Computed values

formula & system & theory & remark & E(+2/+1) − E$_{V}$, with E$_{V}$ of amorphous InGaZnO$_{4}$ [eV] \\
\hline
N replacing O near the interface of an amorphous SiO$_{2}$ layer on amorphous InGaZnO$_{4}$ & 6.5 Å into the amorphous InGaZnO4 from interface 1, at a site bonded to 1 Ga + 1 In + 1 Zn & HISS & one site in one model; a metastable level in HSE06; the glass itself may hold the carrier; includes a wider rearrangement of the stack; its depth differs with its charge; the same calculation in HSE06 missed its lab check & 3.09 \\